Simulation summary

GGA-PBEsol predicts that aluminum nitride (No. 186) (wurtzite-type, sheared along [-1-123] on (11-22) with the remaining stresses relaxed to zero) (remark: the same calculation in r2SCAN missed its lab check) has a theoretical strength in shear τ_th (first local maximum of the Cauchy stress) of 19.0 GPa.
harmonic transition-state theory on r2SCAN+rVV10//rev-vdW-DF2 gives the reaction iPr-amd* → CH3CH(CH2)NC(CH3)NCH(CH3)CH3* + H* on Co(0001) (iPr-amd: N,N'-diisopropylacetamidinate) (remark: the same calculation in rev-vdW-DF2 missed its lab check on barriers; its magnetic state may differ from rev-vdW-DF2's) a log₁₀ of the forward rate constant k_f (s⁻¹) at 200 °C of 4.4, a log₁₀ of the forward rate constant k_f (s⁻¹) at 300 °C of 5.7, a log₁₀ of the forward rate constant k_f (s⁻¹) at 400 °C of 6.7 and a log10 k_b (s⁻¹ per site, unit coverages) at 300 °C of 2.9.
ωB97M-V/SMD//B3LYP-D4 gives the first intermediate in the aqueous cleavage of the B-O bond of B(OH)2-OSi(OH)3 (a cluster model of borosilicate glass) by water (helped by acetic acid) (3 further explicit waters, etchant at 1 mol/L, associative path; at this point: adduct) a B-O WBO (bond to leaving group) of 0.77, an IAO partial charge of the central B of 0.89 e and an IAO partial charge of the leaving oxygen atom of -0.88 e.
r2SCAN+rVV10 gives monoclinic ZrO2 of space group P21/c doped with Gd (12.5% of cation sites) and Si (6.25% of cation sites), compensated by vacancies on 3.12% of O sites (fully relaxed Zr26Gd4Si2O62 supercell, one special quasi-random structure) a mass density of 5.881 g/cm3 and an effective phonon frequency of the polar modes of 331 cm⁻¹.